DFT results

According to r2SCAN+rVV10 on rev-vdW-DF2 geometries, an ordered monolayer of the carboxylic acid C13H23F3O2 (R-COOH → RCOO* + ½ H2, R = 12,12,12-trifluorododecyl) on bare (110)-oriented tungsten surface (3.54 molecules/nm², 1 per cell) (remark: not checked against measurements; a carboxylate has bent over, and binds through its carbon too) has a reaction energy per molecule relative to the uncoated surface and gas-phase molecules (negative = favorable) of -3.44 eV.
At the HSE06 hybrid DFT level, a Ga atom (bonded to 3 N at 1.93 Å; 2.0 Å from the defect's centre; 6.2 Å into the GaN from the interface at the Ga face (0001) of GaN) at an N vacancy (charge +1; 6.2 Å into the GaN from the interface at the N face (000-1) of GaN) in a stack of Al0.25Ga0.75N/GaN(0001) with the Al0.25Ga0.75N coherently strained to the substrate (remark: one small model of the interface; the alloy is an ordered stand-in) shows an IAO partial charge on Ga in the ground state of 0.69 e.
At the HSE06 hybrid DFT level, a substitutional Zn impurity at the Cu site (Zn(Cu)) in cuprite (Cu2O) (total magnetization (μB): 0 for q = +1, 1 for q = 0) (remark: such values missed their lab check) shows a structural relaxation energy of the q = +1 state from the atomic positions of the q = 0 state of 0.34 eV, a Huang-Rhys parameter for charge state +1, from the relaxed geometry of charge state 0 of 41, an effective vibrational quantum ħΩ at charge +1 along the generalized coordinate Q between charge states +1 and 0 of 7 meV, a structural relaxation energy of the q = 0 state from the atomic positions of the q = +1 state of 0.30 eV, a Huang-Rhys parameter for charge state 0, from the relaxed geometry of charge state +1 of 20 and an effective vibrational quantum ħΩ at charge 0 along the generalized coordinate Q between charge states +1 and 0 of 13 meV.
At the LAK on r2SCAN geometries level, an O atom (bonded to 4 Zn; 2.90 Å from the defect) at interstitial H (charge -1; as H on metal; nearest metals Zn at 1.6 Å, Zn at 1.7 Å, In at 2.9 Å, In at 2.9 Å and Zn at 3.0 Å) in amorphous In-Ga-Zn-O (In:Ga:Zn = 1:1:4) (remark: such values missed their lab check; a learned potential made the glass; usually not the lowest form at this charge) shows a C_Q (e²qQ/h) of ¹⁷O of 1.78 MHz.
According to r2SCAN meta-GGA, Mg on Al's site at the P core of the 30° Shockley partial in AlP in F-43m (Burgers vector 1/6⟨112⟩, line along ⟨110⟩, glide plane (111), core structure: glide set, with its core atoms paired along the line, one defect per 15.5 Å of line) (remark: this method missed its lab check in Si; includes the potential of a charged line, which depends on the cell) has a defect–dislocation binding energy at EF = EV + 1.04 eV, positive for attraction of 0.64 eV and a defect–dislocation binding energy at EF = EV + 1.38 eV, positive for attraction of 0.64 eV.
According to PBEsol ΔSCF on r2SCAN+rVV10 geometries, a surface Si atom (bonded to 2 Si, and to F and N of the adsorbate; 3.0 Å below the adsorbate-free surface's top heavy atom) beside reacted NF3 (split into N (on Si) and 3 × F (on Si)) on Si(100)-(2×1) with every dimer capped by one NH2 and one H, the NH2 groups aligned on one side of the row (surface coverage 0.85 nm⁻²) (remark: other products may be lower) has a BE(Si 2p3/2) relative to E_vac of the surface prior to adsorption (single-line experimental calibration) of 104.96 eV and a Si 2p3/2 core-level shift with respect to the substrate line of 1.57 eV.
At the r2SCAN meta-GGA level, B on Ga's site next to Zn on Ga's site in wurtzite GaN in P63mc (charge -1) (remark: such values missed their lab check, which had only other elements) shows a Ga 2p EB(defective) − EB(pristine) in the initial-state picture for an atom 2.6 Å from the defect centre of -0.36 eV, an initial-state Ga 2p core-level binding energy shift relative to the pristine crystal, averaged over 2 atoms at 2.7 Å from the defect center (lower value of 2 inequivalent site types at that distance) of -0.41 eV, an initial-state ΔEB(Ga 2p) w.r.t. perfect crystal (one atom at r = 2.7 Å from defect center, higher-valued of 2 site types at this r) of -0.36 eV, an initial-state Ga 2p core-level binding-energy shift relative to the perfect crystal, averaged over 2 atoms 3.6 Å from the defect center of -0.48 eV, an initial-state Ga 2p core-level binding-energy shift relative to the perfect crystal, averaged over 3 atoms 4.1 Å from the defect center of -0.20 eV and a Ga 2p EB(defective) − EB(pristine) in the initial-state picture for an atom 4.2 Å from the defect centre of -0.49 eV.
According to HSE06 hybrid DFT, the Ta-H pair (Ta(Hf)–H(i)) in monoclinic HfO2 in P21/c, no. 14 (charge-state-specific ground-state geometry) (remark: the supercell may bias an open shell's anisotropy; not checked against measurements) has a formation energy relative to the unstrained crystal at -1.5% hydrostatic volume strain, charge -1, Fermi energy at the valence band edge of 28 meV, a formation energy relative to the unstrained crystal at +1.5% hydrostatic volume strain, charge -1, Fermi energy at the valence band edge of -2 meV, a strain-induced shift in formation energy under -2% in-plane biaxial strain on (001), q = -1, EF = E_VBM of 223 meV, a strain-induced shift in formation energy under +2% in-plane biaxial strain on (001), q = -1, EF = E_VBM of -175 meV, a ΔEf (q = -1, EF = E_VBM) at -1% strain under uniaxial stress along [100] of 60 meV and a ΔEf (q = -1, EF = E_VBM) at +1% strain under uniaxial stress along [100] of -63 meV.
At the HSE06+rVV10 on r2SCAN+rVV10 geometries level, lone cadmium atom on a free-standing one-layer 1T-TiS2 membrane with one missing S atom in the top face (remark: the same calculation in r2SCAN+rVV10 missed its lab check) shows an Eb at the lowest-energy site, relative to the free atom (positive = bound) of 1.11 eV, a saddle-point energy for permeation relative to the free atom of 1.38 eV, a most favorable site energy, adatom on the perfect sheet as reference of -0.74 eV and an energy relative to an adatom on the pristine sheet at the transition state for passing through of 1.75 eV.
At the BEEF-vdW on rev-vdW-DF2 geometries level, an ordered monolayer of the phosphonic acid C12H24F3O3P (R-PO(OH)2 → RPO3H* + ½ H2, R = 12,12,12-trifluorododecyl) on bare (0001)-oriented cobalt surface (3.81 molecules/nm², 1 per cell) (remark: not checked against measurements; uncertain by about 0.2 μB) shows a m_spin(coated FM slab) − m_spin(uncoated FM slab) of 0.1 μB per molecule.
At the HSE06 on r2SCAN geometries level, a Zn atom (bonded to 3 O and 1 H; to 4 O without the defect; 2.21 Å from the defect) at interstitial H (charge -1; as H on metal; nearest metals Ga at 1.6 Å, Zn at 2.2 Å, Zn at 2.6 Å, Ga at 3.1 Å and Ga at 3.2 Å) in amorphous In-Ga-Zn-O (In:Ga:Zn = 1:2:1) (remark: such values missed their lab check; a learned potential made the glass; usually not the lowest form at this charge; includes a lasting rearrangement of the glass) shows a ⁶⁷Zn NMR quadrupolar coupling parameter C_Q of 38.4 MHz.
At the HISS level, the Mg-vacancy pair (Mg(Zn)–Vac(Zn)) in indium gallium zinc oxide (InGaZnO4) in P2/m, no. 10 (no cation disorder, net spin moment per supercell 1 μB in charge state -1 and 0 μB in charge state -2) (remark: one charge is never the lowest (negative U); this method missed its lab check) shows a (-/2-) double acceptor level above the valence band of 1.70 eV and a (-/2-) double acceptor level below the conduction band of 2.34 eV.
At the r2SCAN+rVV10//rev-vdW-DF2 level, SiI2N(C(CH3)(NCH(CH3)2))(CH(CH3)2)* → SiIN(C(CH3)(NCH(CH3)2))(CH(CH3)2)* + I* on Ni/Si-terminated NiSi(010) (axes b < a < c) (remark: the same calculation in rev-vdW-DF2 missed its lab check) shows a forward activation barrier from the adsorbed reactant of 0.11 eV.
At the PBE0-D3(BJ)//ωB97X-D3(BJ) level, gas-phase Si2H6 oxidative addition to the (acac)Cu fragment giving (acac)Cu(SiH3)2 (acac: acetylacetonate) (remark: the same calculation in ωB97M-V missed its lab check on activation energies) shows an enthalpic barrier at 298 K from infinitely separated reactants along the singlet reaction path of -86.7 kJ/mol.
At the r2SCAN on HSE06 geometries level, Mg on Al's site next to N on O's site in α-Al2O3 in R-3c (charge -1, spin 1/2, about C1 symmetry, nucleus: O with 4 Al at 1.85 to 1.98 Å, 2.63 Å from the atom with the most spin) (remark: in a test radical the isotropic part was over 25% off the all-electron value) shows a Fermi contact hyperfine coupling a_iso of ¹⁷O of -11.2 MHz and an A_dip(¹⁷O) (A∥ = A_iso + 2A_dip) of -6.34 MHz.
At the DFT (PBEsol) level, the band of the bend of GeH bonded to three Ge (2 modes per cell) at the reacting site after the step GeH4(g) → GeH3* + H* (at the two atoms of one dimer (bare Ge and bare Ge)) on clean 2×1-reconstructed Ge(001) surface (slab model with a cell area of 2.6 nm²) (remark: not checked against measurements; the product may have lower forms; rough, from few k-points) shows an in-plane IR intensity per cell (x + y) of 980 km/mol.
At the B3LYP-D4/C-PCM level, the second intermediate that forms as H3PO4 cleaves the Si–N bond of an aqueous Si(NH2)2(OH)-NHSiH3 cluster representing silicon nitride (3 further explicit waters, etchant at 1 mol/L, associative path; at this point: adduct) shows a Si–N distance to the leaving group of 1.721 Å.
According to r2SCAN-D4//rev-vdW-DF2, solid Mn(C5H4tBu)2 (molecular crystal in the P21/c structure, primitive cell of 2 formula units) (remark: the same calculation in rev-vdW-DF2 missed its lab check on differences between like compounds) has a solid-to-gas enthalpy change at 298 K of 91.5 kJ/mol.
At the TASK on r2SCAN+rVV10 geometries level, (001)-oriented polar orthorhombic ZrO2 (space group Pca2_1) between short-circuited (110)-oriented tungsten electrodes (8 cation planes thick, bcc W strained to fit the film, abrupt single-domain model, polarization counted from cubic fluorite, with 1/2 O added and 1/2 H added for each outermost cation at its top interface, polarized away from the top interface) (remark: not checked against measurements) shows an out-of-plane E-field in the film (negative if depolarizing) of 2.6 MV/cm.
At the r2SCAN+rVV10 on rescaled rev-vdW-DF2 geometries level, B adsorbed on Al/Rh-terminated RhAl(110) (1.3 B/nm², most stable site) (remark: the same calculation in rev-vdW-DF2 missed its lab check on pure metals) shows a B chemisorption energy (gas ref. BH3 − 3/2 H2, exothermic negative) of -0.41 eV.
According to DD-RSH-CAM, a substitutional Bi impurity at the Sb site (Bi(Sb)) in gallium aluminum antimonide (GaAlSb2) in P-4m2, no. 115 (chemically ordered alloy) has a sole stable charge state of 0.00 e.
According to r2SCAN meta-GGA, an In atom (bonded to 4 O; 3.36 Å from the defect) at interstitial H (charge +1; as a hydroxyl; nearest metals In at 2.5 Å, In at 2.6 Å, In at 2.6 Å, In at 2.8 Å and In at 3.1 Å) in amorphous In-Ga-Zn oxide (In:Ga:Zn = 10:1:1) (remark: not checked against measurements; a learned potential made the glass; includes a lasting rearrangement of the glass; without the cell's charged background, about 0.2 eV higher per unit of positive charge; with the core hole its sign may differ) has an In 1s XPS binding energy shift (initial-state approximation) referenced to the mean of all In sites in the defect-free film of 0.73 eV and a defect-induced initial-state shift in the In 1s binding energy of the same atom of -0.02 eV.
At the r2SCAN meta-GGA level, a Ga atom (bonded to 4 O at 1.81 to 1.87 Å) in amorphous In-Ga-Zn-O (In:Ga:Zn = 3:1:1) (non-defective cell, melt-quench realization 6) (remark: such values missed their lab check; a learned potential made the glass) shows a ⁷¹Ga QCC (C_Q) of 12.9 MHz and an asymmetry ηQ of the quadrupole coupling tensor of 0.79.
At the HSE06 on r2SCAN geometries level, an O atom (bonded to 1 In and 3 Ga; 3.08 Å from the defect) at interstitial H (charge +1; as a hydroxyl; nearest metals Zn at 2.5 Å, In at 2.7 Å, Zn at 2.7 Å, In at 2.8 Å and Ga at 3.1 Å) in amorphous In-Ga-Zn oxide (In:Ga:Zn = 2:3:1) (remark: such values missed their lab check; a learned potential made the glass; includes a lasting rearrangement of the glass) shows a C_Q (e²qQ/h) of ¹⁷O of -1.73 MHz.